Simulation summary

compound & symmetry & system & functional & remark & result \\
\hline
a-SiO2 (4.1 OH/nm²) & - & reaction O-H* + Hf(NMe2)4 → O-Hf(NMe2)3* + HNMe2 (Hf(NMe2)4 = tetrakis(dimethylamido)hafnium) at a full inhibitor layer of (3-aminopropyl)triethoxysilane (bound by APTES + H* → SiC7H18NO2* + C2H6O; 1.4 per nm²), less one molecule per cell,, 10 Pa gas pressure, 1.45 nm² cell & transition-state theory on ωB97M-V//r2SCAN+rVV10 & not checked against measurements; from a constrained structure, not a true saddle; one patch of a glass that a learned potential made; the slab has a lower form; with estimated vibrations & log₁₀ of the net reaction rate per surface site (s⁻¹) at 150 °C, side reactions ignored 4.1; log₁₀ of the net reaction rate per surface site (s⁻¹) at 250 °C, side reactions ignored 4.0; log₁₀ of the net reaction rate per surface site (s⁻¹) at 350 °C, side reactions ignored 3.4 \\
Mo(N(CH3)2)4 adsorbed on Mo(110) precovered with 11.4 O per nm² & - & surface cell area 1.75 nm² & optB88-vdW//rev-vdW-DF2 & the same calculation in rev-vdW-DF2 missed its lab check on clean surfaces; includes a transfer of charge that depends on the cell, and is probably overstated; an adsorbed state may be short-lived; it may split as it lands; the layer has a lower arrangement that the search missed; it binds differently on the clean surface & weakening of adsorption relative to the clean surface (positive if weaker) 1.48 eV \\
an adlayer of NH3 on Mo/Si-terminated tetragonal MoSi2(110) & - & 1.25 nm² cell & RPBE//rev-vdW-DF2 & not checked against measurements & average binding energy per adsorbate at 0.8 per nm², with negative meaning bound -0.71 eV; average binding energy per adsorbate at 3.2 per nm², with negative meaning bound -0.55 eV \\
amorphous InGaZnO4 & - & O atom (bonded to 2 Ga and 1 Zn; 2.74 Å from the defect) at an O vacancy holding two H (charge 0; as two H on metals; the missing O was bonded to 1 In, 1 Ga and 1 Zn; nearest metals Ga at 1.8 Å, Zn at 2.2 Å, In at 2.3 Å, Zn at 2.8 Å and Ga at 3.6 Å) & HSE06 on r2SCAN geometries & such values missed their lab check; a learned potential made the glass; includes a lasting rearrangement of the glass & NQCC C_Q for ¹⁷O 4.95 MHz \\
HfO2(-111) (monoclinic, hydroxylated, terminal OH 2.3/nm², bridging OH 2.3/nm²) & - & reaction OH* + aniline → NHPh* + H2O, 1.31 nm² supercell & rev-vdW-DF2//r2SCAN+rVV10 & not checked against measurements & ΔE_r for forming the adsorbed products from the non-interacting reactants -0.78 eV; energy of the separated products relative to the separated reactants 0.25 eV; desorption energy E_des of the gas-phase product 1.03 eV \\
C-doped Σ3 (111)[1-10] symmetric tilt grain boundary of fcc Cu & - & 0.66 nm² per solute atom & RPBE & the same calculation in r2SCAN missed its lab check & solute binding energy at the most stable site relative to an interstitial site in bulk Cu, negative if bound -0.03 eV \\
gaseous HONO⁻ & - & doublet, anion of: nitrous acid & ωB97X-D3(BJ) & - & zero-point energy correction 0.476 eV \\
beta-Si3N4 & P63/m & Ti on Si's site, charge -2, spin 1, about Cs symmetry, nucleus: Ti with 5 N at 1.96 to 2.67 Å, part of the defect and with the most spin & HSE06 hybrid DFT & - & net spin within the atom's Voronoi cell 1.469 electrons; net s-electron spin within the atom's projector augmented-wave sphere 0.011 electrons; atomic p spin population ρ_p (PAW sphere) 0.015 electrons; d-projected spin magnetization within the atom's PAW sphere 1.347 electrons \\
a-Al2O3 (7.2 OH/nm²) & - & reaction O-H* + MoCp2H2 → O-MoH2(C5H5)* + CpH (MoCp2H2 = bis(cyclopentadienyl)dihydridomolybdenum) at a full inhibitor layer of bis(dimethylamino)dimethylsilane (bound by SiMe2(NMe2)2 + H* → SiC4H12N* + C2H7N; 1.8 per nm²), 10 Pa gas pressure, 1.11 nm² cell & transition-state theory on rev-vdW-DF2//r2SCAN+rVV10 & not checked against measurements; one patch of a glass that a learned potential made; the slab has a lower form; with estimated vibrations & log₁₀ of the net reaction rate per surface site (s⁻¹) at 150 °C, side reactions ignored -25.2; log₁₀ of the net reaction rate per surface site (s⁻¹) at 250 °C, side reactions ignored -20.6; log₁₀ of the net reaction rate per surface site (s⁻¹) at 350 °C, side reactions ignored -17.4 \\
bare, unpassivated (001) surface of the C54 polymorph of TiSi2 & - & surface Ti atom (bonded to 8 Si, and to N of the adsorbate; 0.1 Å above the adsorbate-free surface's top heavy atom; one of 2 alike) beside intact adsorbed Hf(NMe2)4, surface coverage 0.64 nm⁻² & r2SCAN ΔSCF on r2SCAN+rVV10 geometries & its lab check passed, but had no case like this; the thin slab distorts; the surface is metastable, as it has a lower form; its calibration, in a metal, may not carry over & Ti 2p3/2 core-electron binding energy (CEBE) from E_F on a scale anchored to one measured line 454.20 eV \\
Al substitutional at the In site of freestanding single-layer InSe & - & - & r2SCAN+rVV10 & such values missed their lab check & (+/0) thermodynamic transition level above the valence band edge -0.26 eV; donor ionization energy (+/0) 2.33 eV; vacuum-referenced (+1/0) charge transition level -6.53 eV \\
the gas-phase dissociation SiF(SH) → SiF + SH & - & - & B2GP-PLYP-D3(BJ)//ωB97X-D3(BJ) & not checked against measurements & 0 K bond dissociation energy 3.68 eV \\
tungsten (W) & - & V_{W}-mediated Ru_{W} diffusion, path: the lowest for long-range travel & r2SCAN meta-GGA & - & E_mig 1.85 eV \\
clean (100)-oriented TiN surface & - & reaction [C2H3O2]* + MoO2Br2 → Br* + [C2H3O2]MoO2Br* at a full inhibitor layer of acetic acid (bound by AcOH → C2H3O2* + ½ H2; 5.6 per nm²), 1.78 nm² supercell & optB88-vdW//r2SCAN+rVV10 & not checked against measurements; in the adsorbed product the ligand only bridges to the surface & ΔE_r for forming the adsorbed products from the non-interacting reactants -0.21 eV \\
4H-silicon carbide & - & tantalum on the silicon site, most stable geometry for each charge state & DD-r2SCAN & not checked against measurements & relaxation volume ΔV_rel of the 0 charge state 8.5 Å³; strain derivative of the formation energy in charge state 0 under tensile biaxial strain in the (001) plane -290 meV/%; dE_f/dε for uniaxial stress ∥ [100] (ε > 0 in tension, q = 0, min. over orientations) -122 meV/%; maximum ∂E_form/∂ε over orientations, uniaxial tension along [100] with lateral relaxation, charge state 0 -103 meV/% \\
decomposition of *HCOOH to *HCO and *OH on CH2CHCH2-modified Rh(111) (CH2CHCH2 coverage 3.0 nm⁻²) & - & surface cell area 1.01 nm² & harmonic transition-state theory on r2SCAN+rVV10//rev-vdW-DF2 & the same calculation in rev-vdW-DF2 missed its lab check on clean surfaces' barriers; any barrier to entering the layer is left out; the slab's lower magnetic state isn't used & log10 of the reactive uptake coefficient at 300 °C, excluding site blocking by the layer -0.1 \\
gas-phase dissociative ionization e⁻ + GeMe3(Me-amd) → GeMe2(Me-amd)⁺ + CH3 + 2 e⁻ & - & Me-amd: N,N'-dimethylacetamidinato & PBE0-D3(BJ)//ωB97X-D3(BJ) & not checked against measurements & thermochemical threshold at 0 K 7.56 eV \\
Ru(0001) with 8.9 O per nm² on its terrace & - & etch step *RuO + *O → RuO2(g) (the Ru is an adatom, and takes O from the terrace), 1.01 nm² cell & r2SCAN+rVV10 & - & q_TS(O) of the reacting atom (Bader) -0.85 e \\
Hf0.5Zr0.5O2:Ta,N (antipolar Pbca, Ta = 3.12% of cations, N = 1.56% of anions) & - & stress-free, Zr16Hf15TaO63N SQS supercell, one configuration & r2SCAN+rVV10 & - & volume per cation 33.21 Å³ \\
the gas-phase dissociation GaH3(NH3)⁻ (in loosely held pieces) → GaH3⁻ + NH3 & - & - & ωB97M-V//ωB97X-D3(BJ) & not checked against measurements; the ion is at best metastable; a dipole-bound anion wouldn't show in this basis & reaction energy for dissociation at 0 K 0.22 eV \\
clean β-Ga2O3(010) surface & - & Cl atom (in ClMoO2; bonded to Mo, and to Ga of the surface) of the adsorbed product of the step MoO2Cl2 → MoO2Cl* + Cl*, surface coverage 0.73 nm⁻² & PBEsol ΔSCF on r2SCAN+rVV10 geometries & its lab check passed, but had no case like this; the surface is metastable, as it has a lower form; the product may have lower forms & binding energy E_b of the chlorine 2p3/2 level with respect to the vacuum level of the surface without adsorbates (calibrated to one measured line) 205.10 eV \\
bond scission of adsorbed SiCl2OCH3 that gives CH3O* and SiCl2* on the Si-terminated (10-12) surface of TaSi2 & - & - & harmonic transition-state theory on rev-vdW-DF2 & this method missed its lab check on barriers & decadic logarithm of the forward rate coefficient in s⁻¹ at 200 °C 8.8; decadic logarithm of the forward rate coefficient in s⁻¹ at 300 °C 9.6; decadic logarithm of the forward rate coefficient in s⁻¹ at 400 °C 10.1; log10 of the reverse rate constant in s⁻¹ at 300 °C, per site at unit coverages 11.7 \\
gaseous IrF6 & - & - & ωB97M-V//ωB97X-D3(BJ) & - & ground-state spin multiplicity 4 \\
perovskite SrTiO3 with 1 Mg for Ti and 2 La for Sr in 4 formula units & - & lowest arrangement found, stress-free, space group P1, pseudocubic axes a ≤ b ≤ c & PBEsol on r2SCAN+rVV10 geometries & not checked against measurements & mean Born dynamical charge of titanium in the a direction 5.97 e; bb component of the Born effective charge tensor averaged over Ti sites 5.95 e; mean Born effective charge Z*_cc of Ti 6.12 e; mean Born dynamical charge of magnesium in the a direction 2.50 e; bb component of the Born effective charge tensor averaged over Mg sites 2.62 e; mean Born effective charge Z*_cc of Mg 2.48 e \\